First-principles data

| crystal | space group | case | method | nucleus-to-nucleus film thickness excluding hydrogen atoms [angstrom] | minimum interatomic distance excluding H atoms [angstrom] |
|---|---|---|---|---|---|
| zinc-blende SiGe | F-43m | (110) surface, 6.0 Å film, hydrogen-capped | DFT-PBE | 3.892 | 2.404 |